We ran PBE0-D3(BJ)/SMD//B3LYP-D4 on the aqueous cleavage of the Si-O bond of Si(OH)2-O in the ring Si(OH)2O(SiH2O)2 (a cluster model of strained SiO2) by acid hydrolysis with H3O⁺ (3 further explicit waters, etchant at 1 mol/L, associative path) (remark: this method missed its lab check; probably too high, as the hydronium must stay beside the bond) and found that its Gibbs energy barrier at 25 °C (largest rise from the reactants or any minimum reached first) is 94.9 kJ/mol and its log10 of the Eyring rate per bond in s⁻¹ (25 °C, 1 mol/L of etchant) is -3.8. When gaseous MoO2H⁻ (triplet, anion of: hydridodioxomolybdenum) is calculated with ωB97X-D3(BJ), the zero-point energy is 0.286 eV. When pseudomorphic Nb/Pd(111) (1 monolayer) is calculated with r2SCAN+rVV10 (remark: the slab's magnetism may be an artefact), the work function is 5.06 eV, the shortest distance from the first layer to substrate Pd is 2.75 Å, the Bader charge per atom of the first layer is 0.38 e, the magnitude of the top layer's Hirshfeld spin moment per atom is 0.18 μB and the top layer's d-band centre relative to the Fermi level is 0.81 eV. We ran DFT (r2SCAN) on a defect pair of Ge on the Ga site and an interstitial F atom (Ge_{Ga}–F_{i}) in GaN (charge state 0) and found that its Bader charge of N (mean over 3 atoms 1.9 Å from the defect's centre) is -1.59 e, its Bader charge of Ga (mean over 2 atoms 2.5 Å from the defect's centre) is 1.69 e, its Bader charge of Ga (mean over 2 atoms 2.7 Å from the defect's centre) is 1.61 e, its Bader charge of N (one atom 2.9 Å from the defect's centre) is -1.60 e, its Bader charge of N (mean over 3 atoms 3.0 Å from the defect's centre) is -1.59 e and its Bader charge of Ga (mean over 2 atoms 3.4 Å from the defect's centre) is 1.62 e. We ran LC-ωPBE-D3(BJ)/SMD//B3LYP-D4 on the aqueous cleavage of the Si-N bond of Si(NH2)3-N(SiH3)2 (a cluster model of silicon nitride) by acid hydrolysis with H3O⁺ (3 further explicit waters, etchant at 1 mol/L, associative path) (remark: this method missed its lab check) and found that its Gibbs energy of the reactant complex relative to the separated reactants (25 °C) is -21.3 kJ/mol, its Gibbs energy of the first transition state relative to the separated reactants (Si-O forms, 25 °C) is -3.6 kJ/mol, its Gibbs energy of the first intermediate relative to the separated reactants (adduct, 25 °C) is -24.1 kJ/mol, its Gibbs energy of the second transition state relative to the separated reactants (3 H transfers, 25 °C) is -0.2 kJ/mol, its Gibbs energy of the second intermediate relative to the separated reactants (adduct, 25 °C) is -79.5 kJ/mol and its Gibbs energy of the third transition state relative to the separated reactants (Si-O forms and 2 H transfers, 25 °C) is -16.5 kJ/mol. We ran rev-vdW-DF2 on CH3N* + CH* formation from CH3NCH* on the (210) plane of HfSi with a terminating Si layer (unit cell edges b < c < a) and found that its C-N distance in the transition state (breaking bond) is 2.01 Å, its magnitude of the transition state's imaginary frequency (rigid slab) is 522 cm-1, its net Bader charge on the adsorbate in the transition state is -2.02 e and its zero-point correction to the forward barrier is -0.09 eV. We ran HSE06 on r2SCAN geometries on Ge-doped InAs (F-43m, 6.6×10²⁰ cm⁻³, 3.7% of In sites substituted) (periodic doping, neutral charge state, lattice vectors held at pristine r2SCAN+rVV10 values, SOC off) (remark: not checked against measurements; the sampled k-points may miss some valleys) and found that its Fermi level above the conduction band edge (undoped host with as many electrons in jellium) is 1.402 eV. We ran CCSD(T)//ωB97X-D3(BJ) on the gas-phase reaction H2O + cyclo[NHSiH2NHSiH2] → NH2SiH2NHSiH2OH (second reactant: a molecular model of a silazane ring of two Si; surface modeled: silicon nitride) (remark: not checked against measurements; a structure keeps a stray imaginary mode) and found that its activation enthalpy at 298 K (from separated reactants, singlet path) is 55.6 kJ/mol. When N-vacancy defect near the interface between SiO2 and GaN(1-100) (d = 4.4 Å from interface 2 into GaN, NN: 4 Ga) is calculated with DFT (r2SCAN) (remark: one site in one model; one charge is only metastable; the same calculation in HSE06 missed its lab check), the transition level above valence band of GaN (+3/+2) is -0.19 eV, the transition level above valence band of GaN (+3/+1) is -0.18 eV, the transition level above valence band of GaN (+2/+1) is -0.18 eV and the transition level above valence band of GaN (0/-1) is 2.56 eV. When acetic acid adsorbed on bare amorphous InGaZnO4 (molecularly adsorbed at 0.86 per nm²) is calculated with r2SCAN+rVV10 (remark: one small patch, and a learned potential made the glass; at best metastable, as a reacted form is lower in r2SCAN+rVV10), the deformation energy of the surface is 0.34 eV, the deformation energy of the adsorbate is 0.62 eV, the interaction energy of the deformed adsorbate and surface is -2.73 eV and the nonlocal dispersion term of the adsorption energy is -0.25 eV. When the reaction Si-CH3 + H2O → Si-OH + CH4 of one molecule with one Si-CH3 bond in hydrogenated amorphous silicon carbonitride (SiCN:H) with 39% H (modelled as Si36N22C28H54) (at one 1.86 Å bond picked for a low transition state, with the attacked Si bonded to 3 N and 1 C, and the leaving C to 3 H and 1 Si at angles of 109°, 112° and 113° to the bond) is calculated with r2SCAN+rVV10 (remark: this method missed its lab check on reaction energies; the glass is a bond-switching model), the reaction energy (from the free gas and the empty glass, with the by-product removed to the gas, negative if favourable) is -1.20 eV. When a Ga atom (bonded to 4 O; 2.77 Å from the defect) at interstitial H (charge +1; as a hydroxyl; nearest metals Ga at 2.5 Å, Ga at 2.7 Å, In at 2.7 Å, In at 2.7 Å and Ga at 2.8 Å) in amorphous In-Ga oxide (In:Ga = 1:1) is calculated with DFT (r2SCAN) (remark: not checked against measurements; a learned potential made the glass; without the cell's charged background, about 0.2 eV higher per unit of positive charge; with the core hole its sign may differ), the initial-state Ga 1s binding-energy shift (relative to its element's mean in the defect-free film) is 0.11 eV and the initial-state Ga 1s binding-energy shift (relative to the same atom without the defect) is 0.04 eV. When the gas-phase reaction Sn(OMe)4 + HF → SnF(OMe)3 + MeOH is calculated with PBE0-D3(BJ) (remark: not checked against measurements; the saddle lies below the separated products; the reactants first form a complex; the barrier from the reactants' complex may be much higher), the activation enthalpy at 298 K (one step, from separated reactants) is -39.3 kJ/mol and the activation entropy at 298 K and 1 bar (one step, from separated reactants) is -148 J/(mol K). When the O2 interstitial in amorphous Ga-Zn oxide with a cation ratio of Ga:Zn = 5:1 (site bordering a void, geometry at charge 0: spin-triplet O2, both O atoms without metal bonds) is calculated with hybrid DFT (HSE06) (remark: a learned potential made the glass; not checked against measurements, and a related check on crystals missed; one site in one model), the effective correlation energy U is 0.48 eV. We ran RPBE on rescaled PBEsol geometries on the step along [1-210] (that of faces tilted towards (10-10)) on the (10-11) surface of Ru (P63/mmc) (unreconstructed, terrace ending in a close pair of planes, one layer high, from the vicinal (40-43) surface with terraces 18.2 Å wide, lowest-energy edge termination in PBEsol, whose least coordinated atom is Ru with 8 neighbours) (remark: such dipoles came out smaller than the few measured ones) and found that its step dipole moment per period (positive if it lowers the work function) is 0.053 D. When cyclo[CCH(O)CHCH2CHCH]* + O* → cyclo[CCH(O)CHCHCHCH]* + OH* on Ir(211) is calculated with harmonic transition-state theory on RPBE//rev-vdW-DF2, the log10 of the forward rate constant in s⁻¹ (200 °C, per site at unit coverages) is -0.5, the log10 of the forward rate constant in s⁻¹ (300 °C, per site at unit coverages) is 1.9, the log10 of the forward rate constant in s⁻¹ (400 °C, per site at unit coverages) is 3.6 and the log10 of the backward rate constant in s⁻¹ (300 °C, per site at unit coverages) is -0.7. When a free pair of neutral carbon and rubidium atoms (lowest-energy electronic solution found, vs. two non-interacting atoms) is calculated with scalar-relativistic Hartree-Fock (remark: not checked against measurements), the interaction energy (1.5 Å apart) is 7.393 eV, the interaction energy (1.6 Å apart) is 5.581 eV, the interaction energy (1.8 Å apart) is 2.954 eV, the interaction energy (2 Å apart) is 0.733 eV and the interaction energy (2.2 Å apart) is -0.563 eV. We ran r2SCAN + T-matrix and Boltzmann transport on F on a lattice site (FC) in cubic diamond (C) (q = +2, 1 unpaired spin, without phonon-carrier scattering) (remark: this method missed its lab check on dopants that give free carriers; leaves out scattering by the defect's spin or reorientation; rough, as it's largely extrapolated to long waves) and found that its lattice thermal conductivity at 300 K (1e21 defects/cm³) is 219 W/(m K). When the reaction Hf(NEtMe)4 → Hf(NEtMe)3* + NEtMe* (Hf(NEtMe)4 = tetrakis(ethylmethylamido)hafnium) on clean Mo(110) (simulation cell cross-section 1.12 nm²) is calculated with r2SCAN+rVV10 (remark: an unconfirmed saddle; crowded by its periodic images), the Bader charge of the reacting Mo atom at the transition state is -0.02 e, the Bader charge of the reacting Hf atom at the transition state is 2.04 e and the Bader charge of the reacting N atom at the transition state is -1.19 e. We ran hybrid DFT (HSE06) on a defect pair of Al on a lattice site and Al on a lattice site (AlSi–AlSi) in Si (most favourable atomic arrangement for each defect charge) and found that its transition level above the valence band top at a hydrostatic volume change of -1.5% (0/-1) is 0.469 eV, its transition level above the valence band top at a hydrostatic volume change of +1.5% (0/-1) is 0.490 eV, its transition level above the valence band top at -2% biaxial strain in the (001) plane in the most favourable orientation (0/-1) is 0.413 eV, its transition level above the valence band top at +2% biaxial strain in the (001) plane in the most favourable orientation (0/-1) is 0.354 eV, its transition level above the valence band top at -1% strain under uniaxial stress along [110] in the most favourable orientation (0/-1) is 0.431 eV and its transition level above the valence band top at +1% strain under uniaxial stress along [110] in the most favourable orientation (0/-1) is 0.462 eV. When W filling a single Rh vacancy 0.8 Å beneath the MnP-type RhSi(011) surface with Si termination (axes chosen so that b < a < c) is calculated with r2SCAN+rVV10 on rescaled rev-vdW-DF2 geometries (remark: the same calculation in rev-vdW-DF2 missed its lab check on pure metals), the substitution energy (W taken from solid W, Rh returned to solid Rh) is 3.06 eV and the segregation energy (from the like site 3.3 Å deep, negative if this site is favored) is 0.45 eV. When atomically flat, clean P6322 Al5W (10-10) surface with Al termination ((1×1) slab) is calculated with DFT (r2SCAN) (remark: not checked against measurements), the fraction of electrons reflected into another band is 0.20. When one F atom captured by the N monovacancy in TiAlN2 (I4_1/amd) (F with 3 Al and 3 Ti neighbors) is calculated with PBEsol on rescaled r2SCAN geometries (remark: not checked against measurements), the binding energy of interstitial F to the vacancy (positive if they attract, without zero-point energy) is 5.52 eV and the binding energy of interstitial F to the vacancy (positive if they attract, with zero-point energy from r2SCAN) is 5.53 eV. We ran LDA on r2SCAN+rVV10 geometries on a freestanding (100)-oriented antipolar Pbca Hf0.5Zr0.5O2 thin film with a thickness of 6 cation layers (clean (2×1) surface unit cell, Hf planes alternating with Zr planes, indexed to a 10.0 × 5.2 × 5.1 Å bulk cell) (remark: not checked against measurements) and found that its surface energy (mean of both faces) is 1.97 J/m2, its energy relative to the bulk monoclinic (P21/c) phase is 569.1 meV per cation, its energy of the crystal that it was cut from relative to the bulk monoclinic (P21/c) phase is 26.8 meV per cation and its magnitude of the difference between its faces' vacuum levels is 0.00 eV.